Computed values

Calculations on intermetallic OsIn3 (P4_2/mnm) with GGA-PBEsol yield a computed band gap Eg of 0.36 eV.
With GGA-PBEsol, we obtain for NbFe2 (Fd-3m) a volumetric mass density of 9.100 g/cm^3, an average nearest-neighbour interatomic distance of 2.499 Å, an a-axis length of 6.684 Å and a Nb-site bond length averaged over the 16 nearest neighbours of 2.802 Å.